At the r2SCAN+SOC level, Ni3Sb2 (Ibam) (+2% biaxial strain in the (001) plane) shows a calculated band gap of 0.00 eV.
At the GW (G0W0 from PBEsol) level, Co8P8Se3Te5 (P1, No. 1) ((001) plane strained biaxially by -3%) shows a calculated band gap of 0.84 eV.
At the sX-LDA level, AuCaGeNaS4 (C2, No. 5) ((010)-plane biaxial strain: -4.5%, cell clamped out of plane) shows a calculated band gap of 2.28 eV.
According to PBEsol+DMFT, PtNiPb2O6 (R3) has a calculated band gap of 0.44 eV.
At the r²SCAN level, CoIrMnSn (F-43m, No. 216) shows a calculated band gap of 0.00 eV.
At the r²SCAN level, OsTa3 (Pm-3n, No. 223) (uniaxially strained by +1.5% along [110], zero transverse strain) shows a calculated band gap of 0.00 eV.
At the MGGAC level, In4O8Si (C2/m, No. 12) shows a calculated band gap of 2.01 eV.
According to WC, MnRuSi4 (P4/mmm, No. 123) has a calculated band gap of 0.00 eV.
At the GFN1-xTB (tight binding) level, HfS8Ti3 (C2/m, No. 12) shows a calculated band gap of 0.00 eV.
At the r²SCAN level, alpha-PbO2-type O2Si shows a calculated band gap of 6.75 eV. Measurements on O2Si (phase not stated) find a band gap of 9.0 eV (300 K).
According to HSE06, Pb3SnSe3Te (Amm2) has a calculated band gap of 0.21 eV.
According to optPBE-vdW, LaS4V (I4_1/a, No. 88) has a calculated band gap of 0.75 eV.
According to rMS-RPBEl, MnFe4Pt3 (Pm) has a calculated band gap of 0.00 eV.
According to r2SCANh, SC16 AsGa (Pa-3, No. 205) has a calculated band gap of 0.16 eV. Experimentally, AsGa (zincblende, F-43m) has a band gap of 1.43 eV.
At the r2SCAN+rVV10 level, Cd2Pb3S5 (I4/mmm, No. 139) shows a calculated band gap of 0.82 eV.
According to HSE06, Cd3S2Te4Zn3 (P3m1, No. 156) has a calculated band gap of 0.93 eV.
At the HSE12s level, CoNi4 (I4/mmm, No. 139) (at the lattice parameters of RhNi4) shows a calculated band gap of 0.00 eV.
According to HSE06, NaIn2GaI4 (P2/m) has a calculated band gap of 1.57 eV.
According to LDA, BFe2 (I4/mcm, No. 140) (magnetic configuration: parallel) has a calculated band gap of 0.00 eV. As measured, BFe2 (I4/mcm) has a band gap of 0 eV (a metal, no gap).
According to HSE06+D3(BJ), W2S3Se (R3m) (-2.4% biaxial strain in the (0001) plane) has a calculated band gap of 1.43 eV.
According to HSE06@PBE, Cd5HgS3Se3 (P3m1, No. 156) has a calculated band gap of 1.18 eV.
At the HSE06 level, rock-salt SrO (Fm-3m) (+2% biaxial strain in the (110) plane) shows a calculated band gap of 4.69 eV. In the lab, unstrained SrO (rock-salt, Fm-3m) shows a band gap of 5.9 eV.
According to LDA, Hf5Zr3N8 (P2/m) (-2.25% biaxial strain in the (001) plane) has a calculated band gap of 0.00 eV.
At the HSE06 level, As2Ni8P (C2/m, No. 12) ((001) plane strained biaxially by +1.6%) shows a calculated band gap of 0.00 eV.